First-principles data

We ran one-shot HSE06 on r²SCAN+rVV10 orbitals and geometries on a Pca2_1 ZrO<sub>2</sub> (100) slab in vacuum (6 cation layers) (polar axis along c, 1×2 supercell, clean surfaces, 1 Ca substituting for Zr in the outermost cation layer, 1 O vacancy, both per 51 Å² supercell) (remark: not checked against measurements; the doped film is only metastable) and found that its ΔE<sub>sol</sub> per Ca, B1 CaO → m-ZrO<sub>2</sub> is -0.182 eV per Ca.
We ran r²SCAN+rVV10 on a Pca2_1 Hf<sub>0.5</sub>Zr<sub>0.5</sub>O<sub>2</sub> (001) slab in vacuum (6 cation layers) (c-axis polar, Hf and Zr planes alternating, (1×2) cell, 2 OH⁻ adsorbed at the positive polar face and 2 H⁺ at the negative polar face, 1 Ca substituted for Hf and 1 O vacancy in each 53 Å² cell, dopants in the first cation layer of the negative polar face) (remark: not checked against measurements) and found that its ΔE<sub>sol</sub> per Ca, B1 CaO → m-HfO<sub>2</sub> is -0.969 eV per Ca.
We ran one-shot HSE06 on r²SCAN+rVV10 orbitals and geometries on a free-standing α-Al<sub>2</sub>O<sub>3</sub>(0001) slab (corundum, R-3c) with 7 cation layers (hkl referred to a 4.8×4.8×13.0 Å cell, p(2×2) surface cell, clean surfaces, 2 Ca substituting Al and 1 O vacancy per 78 Å², dopants in cation layer 2) (remark: not checked against measurements) and found that its solution energy (taking up rock-salt CaO and giving off corundum) is 1.299 eV per Ca.
When a self-supporting (101)-cut sheet of tetragonal anatase (I41/amd) TiO<sub>2</sub> made up of 6 layers of cations (2 × 1 lateral supercell, no passivation, Ca_Ti ×1 and V_O ×1 per 39 Å² cell, dopants in the mid-slab layers) is calculated with LDA on r²SCAN+rVV10 geometries (remark: not checked against measurements), the solution energy (taking up rock-salt CaO and giving off rutile TiO2) is 1.446 eV per Ca and the magnitude of the dopant-induced change in the vacuum potential step across the slab is 0.04 eV.